How well do first-principles methods describe Zn4ScGaO7 (P63/mmc)?

Lattice constant a
- calculated, GGA-PBEsol: 3.254 Å
- measured: 3.262 Å ((1,4)-type)

Lattice constant c
- calculated, GGA-PBEsol: 32.79 Å
- measured: 32.89 Å ((1,4)-type)